Relaxed structures from a DFT study of the reaction O-H* + Si2Cl6 → O-Si(SiCl3)Cl2* + HCl (first ligand exchange; SiCl3 = trichlorosilyl) on GaN(0001), with OH on three in four of the top Ga atoms and H2O on the rest

They can include metastable forms and reference structures, such as a clean host or a free molecule. Learned potentials proposed many of the starting structures, and made any amorphous part.

A slab (Cl5Ga48H23N48O12Si2), relaxed in r2SCAN+rVV10 with the first 57 atoms held:
138
Lattice="11.0056 0 0 -5.5028 9.5311 0 0 0 30" pbc="T T F"
H 1.828 0.011 6
H -0.904 1.588 6.001
H 1.827 3.166 6.001
H 7.331 3.188 6
H 4.599 4.765 6.001
H 7.33 6.343 6
H 1.828 6.365 6.001
H -0.904 7.942 6.001
H 1.828 9.52 6.001
N 7.339 0.003 7.021
N 4.586 1.588 6.954
N 10.085 1.588 7.021
N 1.836 3.18 7.021
N 7.339 3.174 7.02
N -0.917 4.766 6.954
N 4.582 4.765 7.021
N -3.667 6.357 7.02
N 1.836 6.351 7.021
N -0.921 7.942 7.021
N 4.586 7.943 6.954
N -3.667 9.528 7.02
Ga 3.708 0.068 7.604
Ga 0.917 1.588 7.64
Ga 6.341 1.589 7.604
Ga 3.708 3.109 7.604
Ga -1.795 3.245 7.604
Ga 0.839 4.766 7.604
Ga 6.42 4.765 7.64
Ga -1.795 6.286 7.604
Ga 3.708 6.422 7.604
Ga 0.917 7.943 7.64
Ga 6.342 7.943 7.604
Ga 3.708 9.463 7.604
N 3.668 0 9.56
N 9.171 0 9.56
N 0.917 1.589 9.56
N 6.42 1.589 9.56
N -1.834 3.177 9.56
N 3.668 3.177 9.56
N 0.917 4.766 9.56
N 6.42 4.766 9.56
N -1.834 6.354 9.56
N 3.668 6.354 9.56
N -4.586 7.943 9.56
N 0.917 7.943 9.56
Ga 1.834 0 10.198
Ga 7.337 0 10.198
Ga -0.917 1.589 10.198
Ga 4.586 1.589 10.198
Ga 1.834 3.177 10.198
Ga 7.337 3.177 10.198
Ga -0.917 4.766 10.198
Ga 4.586 4.766 10.198
Ga -3.669 6.354 10.198
Ga 1.834 6.354 10.198
Ga -0.917 7.943 10.198
Ga 4.586 7.943 10.198
N -0.915 1.609 12.136
N 1.837 3.178 12.146
N 7.332 3.16 12.146
N -0.92 4.763 12.149
N 4.59 4.77 12.141
N 7.343 6.34 12.131
N 1.824 6.353 12.146
N -0.907 7.945 12.142
N 4.585 7.952 12.13
N -3.667 9.53 12.126
N 1.826 9.525 12.15
N 4.587 1.593 12.151
Ga 9.174 0.02 12.763
Ga 0.919 1.58 12.778
Ga 6.414 1.577 12.821
Ga 3.672 3.182 12.787
Ga 9.16 3.186 12.814
Ga 0.909 4.763 12.801
Ga 6.43 4.753 12.782
Ga -1.829 6.359 12.791
Ga 3.663 6.366 12.763
Ga -4.577 7.934 12.755
Ga 0.917 7.937 12.824
Ga -1.836 9.53 12.786
N 3.657 0.002 14.715
N 9.194 0.033 14.689
N 0.928 1.575 14.706
N 6.43 4.741 14.719
N -1.831 6.366 14.724
N 3.676 6.385 14.703
N -4.573 7.922 14.679
N 6.402 1.556 14.791
N 3.676 3.208 14.752
N 9.137 3.19 14.773
N 0.906 4.753 14.759
N 0.925 7.924 14.784
Ga 1.829 3.164 15.311
Ga 4.606 4.8 15.287
Ga -3.656 6.349 15.344
Ga 4.61 7.972 15.255
Ga -0.904 1.609 15.367
Ga 4.553 1.579 15.394
Ga 7.305 3.155 15.421
Ga -0.941 4.783 15.412
Ga 1.853 6.334 15.406
Ga -0.933 7.956 15.397
Ga -3.671 9.512 15.365
Ga 1.875 9.508 15.394
O -0.546 1.867 17.15
O 2.442 9.448 17.143
O 4.142 1.689 17.189
O 1.881 2.884 17.22
O -0.989 5.141 17.21
O 4.737 5.133 17.185
O 2.293 6.122 17.18
O 7.079 6.3 17.166
O -1.081 8.201 17.205
O 4.749 8.204 17.164
O -3.943 9.365 17.189
O 7.066 3.133 17.257
H 5.631 8.705 17.348
H 2.736 2.337 17.394
H 5.594 5.655 17.367
H 3.931 8.727 17.414
H 1.066 2.354 17.453
H 3.9 5.617 17.451
H -3.277 8.756 17.544
H 4.236 0.827 17.622
H -3.174 5.871 17.599
H 1.588 5.742 17.717
H -0.946 7.365 17.672
H 9.722 1.772 17.761
H -0.941 4.346 17.755
H 1.761 9.335 17.815
Si 6.912 2.941 18.817
Cl 6.286 1.071 19.474
Cl 8.784 3.192 19.693
Cl 3.531 3.836 19.948
Cl 5.795 6.256 20.1
Si 5.516 4.235 20.207
Cl 6.014 3.657 22.1

A slab (Cl5Ga48H23N48O12Si2), relaxed in r2SCAN+rVV10 with the first 57 atoms held:
138
Lattice="11.0056 0 0 -5.5028 9.5311 0 0 0 30" pbc="T T F"
H 1.828 0.011 6
H -0.904 1.588 6.001
H 1.827 3.166 6.001
H 7.331 3.188 6
H 4.599 4.765 6.001
H 7.33 6.343 6
H 1.828 6.365 6.001
H -0.904 7.942 6.001
H 1.828 9.52 6.001
N 7.339 0.003 7.021
N 4.586 1.588 6.954
N 10.085 1.588 7.021
N 1.836 3.18 7.021
N 7.339 3.174 7.02
N -0.917 4.766 6.954
N 4.582 4.765 7.021
N -3.667 6.357 7.02
N 1.836 6.351 7.021
N -0.921 7.942 7.021
N 4.586 7.942 6.954
N -3.667 9.528 7.02
Ga 3.708 0.068 7.604
Ga 0.917 1.588 7.64
Ga 6.341 1.589 7.604
Ga 3.708 3.109 7.604
Ga -1.795 3.245 7.604
Ga 0.839 4.766 7.604
Ga 6.42 4.765 7.64
Ga -1.795 6.286 7.604
Ga 3.708 6.422 7.604
Ga 0.917 7.942 7.64
Ga 6.342 7.943 7.604
Ga 3.708 9.463 7.604
N 3.668 0 9.56
N 9.171 0 9.56
N 0.917 1.588 9.56
N 6.42 1.588 9.56
N -1.834 3.177 9.56
N 3.668 3.177 9.56
N 0.917 4.766 9.56
N 6.42 4.766 9.56
N -1.834 6.354 9.56
N 3.668 6.354 9.56
N -4.586 7.943 9.56
N 0.917 7.943 9.56
Ga 1.834 0 10.198
Ga 7.337 0 10.198
Ga -0.917 1.588 10.198
Ga 4.586 1.588 10.198
Ga 1.834 3.177 10.198
Ga 7.337 3.177 10.198
Ga -0.917 4.766 10.198
Ga 4.586 4.766 10.198
Ga -3.668 6.354 10.198
Ga 1.834 6.354 10.198
Ga -0.917 7.943 10.198
Ga 4.586 7.943 10.198
N -0.916 1.606 12.136
N 1.84 3.176 12.141
N 7.333 3.163 12.146
N -0.919 4.766 12.145
N 4.591 4.771 12.143
N 7.338 6.34 12.134
N 1.828 6.354 12.142
N -0.911 7.942 12.143
N 4.581 7.955 12.133
N -3.666 9.528 12.125
N 4.589 1.591 12.152
N 1.825 9.526 12.151
Ga 9.169 0.021 12.772
Ga 0.92 1.58 12.771
Ga 6.417 1.58 12.824
Ga 3.676 3.18 12.785
Ga 9.163 3.188 12.806
Ga 0.912 4.762 12.792
Ga 6.429 4.752 12.791
Ga -1.834 6.356 12.794
Ga 3.664 6.367 12.766
Ga -4.581 7.937 12.757
Ga 0.915 7.936 12.817
Ga -1.836 9.528 12.788
N 9.182 0.04 14.709
N 0.932 1.575 14.695
N 0.916 4.75 14.741
N 6.43 4.735 14.733
N -1.843 6.356 14.732
N 3.676 6.386 14.71
N 6.422 7.928 14.68
N -1.847 9.529 14.719
N 6.412 1.565 14.794
N 3.682 3.203 14.75
N 9.149 3.196 14.757
N 0.918 7.918 14.77
Ga 1.836 3.162 15.299
Ga 4.603 4.797 15.297
Ga 4.603 7.977 15.264
Ga -0.896 1.62 15.356
Ga 4.562 1.576 15.391
Ga 7.329 3.156 15.427
Ga -0.927 4.78 15.407
Ga 1.849 6.331 15.399
Ga 7.335 6.353 15.353
Ga -0.936 7.945 15.39
Ga -3.676 9.514 15.367
Ga 1.855 9.502 15.399
O -0.516 1.934 17.124
O 4.214 1.644 17.199
O 1.909 2.872 17.206
O -0.857 5.117 17.206
O 4.687 5.099 17.202
O 2.238 6.108 17.184
O 6.948 6.385 17.151
O -1.063 8.146 17.201
O 4.678 8.235 17.179
O -3.972 9.398 17.188
O 2.293 9.379 17.181
O 7.267 3.139 17.277
H 1.086 2.346 17.434
H 2.75 2.329 17.396
H 5.516 5.67 17.374
H 3.839 8.731 17.424
H 5.543 8.743 17.375
H 3.831 5.554 17.459
H 4.238 0.75 17.577
H -0.962 7.29 17.642
H -3.351 8.752 17.558
H -0.802 4.3 17.715
H 1.497 5.719 17.665
H -3.402 5.938 17.702
H 9.812 1.74 17.785
H 1.598 9.032 17.751
Si 7.216 3.038 18.853
Cl 8.65 1.751 19.644
Cl 7.692 4.854 19.735
Cl 3.646 3.39 19.935
Cl 5.023 0.331 19.963
Si 5.38 2.341 20.145
Cl 6.006 2.632 22.07

A slab (Cl5Ga48H23N48O12Si2), relaxed in r2SCAN+rVV10 with the first 57 atoms held:
138
Lattice="11.0056 0 0 -5.5028 9.5311 0 0 0 30" pbc="T T F"
H 1.828 0.011 6
H -0.904 1.588 6.001
H 1.827 3.166 6.001
H 7.331 3.188 6
H 4.599 4.765 6.001
H 7.33 6.343 6
H 1.828 6.365 6.001
H -0.904 7.942 6.001
H 1.828 9.52 6.001
N 7.339 0.003 7.021
N 4.586 1.588 6.954
N 10.085 1.588 7.021
N 1.836 3.18 7.021
N 7.339 3.174 7.02
N -0.917 4.766 6.954
N 4.582 4.765 7.021
N -3.667 6.357 7.02
N 1.836 6.351 7.021
N -0.921 7.942 7.021
N 4.586 7.943 6.954
N -3.667 9.528 7.02
Ga 3.708 0.068 7.604
Ga 0.917 1.588 7.64
Ga 6.341 1.589 7.604
Ga 3.708 3.109 7.604
Ga -1.795 3.245 7.604
Ga 0.839 4.766 7.604
Ga 6.42 4.765 7.64
Ga -1.795 6.286 7.604
Ga 3.708 6.422 7.604
Ga 0.917 7.943 7.64
Ga 6.342 7.943 7.604
Ga 3.708 9.463 7.604
N 3.668 0 9.56
N 9.171 0 9.56
N 0.917 1.589 9.56
N 6.42 1.589 9.56
N -1.834 3.177 9.56
N 3.668 3.177 9.56
N 0.917 4.766 9.56
N 6.42 4.766 9.56
N -1.834 6.354 9.56
N 3.668 6.354 9.56
N -4.586 7.943 9.56
N 0.917 7.943 9.56
Ga 1.834 0 10.198
Ga 7.337 0 10.198
Ga -0.917 1.589 10.198
Ga 4.586 1.589 10.198
Ga 1.834 3.177 10.198
Ga 7.337 3.177 10.198
Ga -0.917 4.766 10.198
Ga 4.586 4.766 10.198
Ga -3.669 6.354 10.198
Ga 1.834 6.354 10.198
Ga -0.917 7.943 10.198
Ga 4.586 7.943 10.198
N -0.912 1.595 12.127
N 1.838 3.176 12.142
N 7.332 3.167 12.139
N -0.917 4.782 12.132
N 7.333 6.342 12.137
N 1.832 6.351 12.134
N 4.585 7.947 12.133
N -0.918 7.953 12.15
N -3.654 9.528 12.14
N 1.822 9.528 12.141
N 4.584 1.591 12.167
N 4.589 4.758 12.151
Ga 3.674 0.004 12.831
Ga 9.163 0.01 12.753
Ga 0.925 1.582 12.77
Ga 6.419 1.584 12.82
Ga -1.832 3.195 12.762
Ga 3.661 3.176 12.816
Ga 0.911 4.764 12.792
Ga 6.429 4.752 12.797
Ga -1.837 6.363 12.796
Ga 3.665 6.356 12.765
Ga -4.58 7.939 12.765
Ga 0.916 7.931 12.799
N 9.169 0.019 14.69
N 0.918 1.572 14.698
N -1.823 3.199 14.682
N 6.433 4.733 14.746
N 0.908 4.761 14.725
N -1.854 6.377 14.734
N 3.677 6.368 14.707
N 0.924 7.912 14.732
N 6.417 7.936 14.697
N 3.668 0.016 14.812
N 6.426 1.571 14.783
N 3.652 3.191 14.795
Ga -0.918 1.609 15.245
Ga 4.598 4.783 15.31
Ga 4.589 7.959 15.263
Ga 4.596 1.609 15.436
Ga 1.789 3.171 15.391
Ga 7.372 3.154 15.407
Ga -0.93 4.784 15.389
Ga 1.843 6.329 15.383
Ga 7.328 6.35 15.364
Ga -0.904 7.936 15.41
Ga -3.696 9.521 15.379
Ga 1.842 9.493 15.378
O -0.972 1.767 17.172
O 1.439 2.77 17.155
O 7.675 3.032 17.217
O -1.029 4.788 17.207
O 4.734 5.071 17.208
O 2.239 6.018 17.157
O 6.98 6.283 17.179
O -0.594 7.739 17.204
O 4.524 8.182 17.186
O 2.199 9.237 17.166
O -4.038 9.276 17.185
O 4.686 1.753 17.263
H -0.16 2.313 17.408
H 9.177 2.253 17.399
H 5.581 5.626 17.388
H 3.624 8.648 17.374
H 5.313 8.741 17.429
H 8.045 3.876 17.529
H 3.905 5.528 17.507
H -1.052 5.709 17.511
H -3.893 7.144 17.6
H 1.478 8.755 17.597
H 1.679 0.542 17.689
H 1.465 6.015 17.732
H 1.779 3.407 17.794
H -1.135 8.276 17.797
Si 4.686 1.897 18.835
Cl 3.374 3.34 19.557
Cl 3.986 0.121 19.662
Cl 8.212 1.274 19.973
Cl 7.078 4.417 20.003
Si 6.556 2.447 20.153
Cl 5.861 2.175 22.06
